First-principles data

orthorhombic Cu4Al3 (space group Immm, no. 71) by DFT-r2SCAN -> cell volume per atom 12.8 Å^3/atom
AcF2I (space group P-3m1) by HSE06+D3(BJ) -> cell volume per atom 23.3 Å^3/atom
tetragonal ordered AlP0.8As0.2 (space group I-4m2, no. 119) by DFT-PBEsol -> bulk modulus K 84 GPa
Ag2B2Te3Se (space group C2) by DFT-HSE06 -> cell volume per atom 22.8 Å^3/atom
hexagonal Ti2AgPdGa2 (space group P-6m2, no. 187), pressurized to 12 GPa by DFT-r2SCAN -> near-Fermi-level density of states (DOS, window half-width ≈ 0.2 eV) 0.651 states/eV per atom
monoclinic CuGaSeS (space group Cc, no. 9) by DFT-PBEsol -> cell volume per atom 19.8 Å^3/atom
rhombohedral ordered HgS0.25Se0.25Te0.5 (space group R3m, no. 160) by MACE-MPA-0 (machine-learned potential) -> arithmetic mean of the Voigt and Reuss shear moduli 14.42 GPa, VRH Young's modulus 38.45 GPa, elastic tensor component C11 62.24 GPa, elastic tensor component C12 29.35 GPa, elastic tensor component C13 23.28 GPa, elastic tensor component C33 68.86 GPa
monoclinic RhScBr6 (space group C2, no. 5) by rVV10 -> calculated VBM–CBM gap 1.30 eV
trigonal CaAl2C2 (space group P-3m1, no. 164) by r²SCAN+SOC -> conduction-band effective mass 0.39 m0
Co2GaGe2 (space group P-3m1) by DFT-r2SCAN -> formation energy per atom -0.09 eV atom⁻¹
Ba4SrTe5 (space group R-3m), +2.4% uniaxial strain along [0001] by DFT-r2SCAN (remark: without LO-TO splitting) -> highest-frequency Γ mode without LO–TO splitting 145 cm⁻¹
tetragonal MnZn2CoSe4 (space group P-42m, no. 111) by DFT-r2SCAN -> largest on-site spin moment 4.291 Bohr magnetons
Au (space group Fm-3m), +3% uniaxial strain along [110] by vdW-DF3-opt2 -> near-Fermi-level density of states (DOS, window half-width ≈ 0.2 eV) 0.285 states/eV per atom, Fermi velocity averaged over the Fermi surface 13.48 10⁵ m/s, σ (uniaxial, tension positive) 2.096 GPa
Ga3AlN2As2 (space group Cm) by PET-OMat-S (machine-learned potential) -> lowest optical phonon frequency at Γ (imaginary shown as negative) 46.40 cm⁻¹
rhombohedral Al5PBi2Sb2 (space group R3m, no. 160) by DFT-r2SCAN -> lowest optical phonon frequency at Γ (imaginary shown as negative) 30.88 cm⁻¹
PtAgCu (space group P3m1) by r²SCAN+D3(BJ) -> in-plane ρλ product 7.723 10⁻¹⁶ Ω m², c-axis resistivity scaling figure of merit (ρ_0λ) 13.37 10⁻¹⁶ Ω m²
SnGe9 (space group R3m) by DFT-PBEsol -> near-Fermi-level density of states (DOS, window half-width ≈ 0.2 eV) 0.047 states/eV per atom
monoclinic ordered Mg0.25Hg0.75Se0.25Te0.5S0.25 (space group Pm, no. 6) by DFT-r2SCAN (remark: without LO-TO splitting) -> highest-frequency Γ mode without LO–TO splitting 339 cm⁻¹
orthorhombic Ag2O3 (space group Fdd2, no. 43), ε_[001] = +3%, uniaxial by AM05 (remark: doubtful: the k-points may have missed a band edge, or a crossing of bands) -> calculated VBM–CBM gap 0.43 eV
TiNbRu4Al2 (space group P4/mmm) by WC -> near-Fermi-level density of states (DOS, window half-width ≈ 0.2 eV) 0.631 states/eV per atom
tetragonal NbPt (space group P4/nmm, no. 129), cell parameters taken from WPt by DFT-HSE06 -> calculated VBM–CBM gap 0.00 eV [observed: unstrained NbPt (phase not stated): band gap = 0 eV (a metal, no gap)]
rhombohedral Pd4Cu3 (space group R3, no. 146) by DFT-PBEsol -> bulk modulus K 188 GPa
cubic TiNiIrAl (space group F-43m, no. 216), pressurized to 8 GPa by SCAN -> near-Fermi-level density of states (DOS, window half-width ≈ 0.2 eV) 0.612 states/eV per atom, Fermi velocity averaged over the Fermi surface 3.956 10⁵ m/s
monoclinic ordered AlTe0.25Se0.5S0.25 (space group Pm, no. 6) by HSE06+D3(BJ) -> cell volume per atom 24.7 Å^3/atom
tetragonal ordered In2.5Ga0.5S4 (space group I-4, no. 82), ε_[110] = +1%, uniaxial by v2-sregTM -> near-Fermi-level density of states (DOS, window half-width ≈ 0.4 eV) 0.259 states/eV per atom
orthorhombic Rb3K3OSe2 (space group Fmm2, no. 42), cell parameters taken from Rb3K3OTe2 by DFT-PBEsol (remark: without LO-TO splitting) -> highest-frequency Γ mode without LO–TO splitting 318 cm⁻¹
triclinic MgGa2TeSe3 (space group P1, no. 1) by DFT-PBEsol -> calculated VBM–CBM gap 1.62 eV
hexagonal CuS (space group P63mc, no. 186) by r²SCAN+D3(BJ)-ATM -> calculated VBM–CBM gap 0.00 eV
orthorhombic Zn3ScS4 (space group Cmmm, no. 65) by PET-OMat-S (machine-learned potential) -> formation energy per atom -0.83 eV atom⁻¹
orthorhombic ordered W0.5Mo1.5Nb (space group Amm2, no. 38) by PET-MAD-S 1.6 (machine-learned potential) -> cell volume per atom 16.5 Å^3/atom
rhombohedral Cu2TeCl6 (space group R-3, no. 148) by rVV10 -> elastic tensor component C33 27.09 GPa, elastic tensor component C44 4.85 GPa, Poisson's ratio ν_H in the Hill approximation 0.330
cubic Ba2OsH6 (space group Fm-3m, no. 225) by DFT-HSE06 -> lowest optical phonon frequency at Γ (imaginary shown as negative) 100.3 cm⁻¹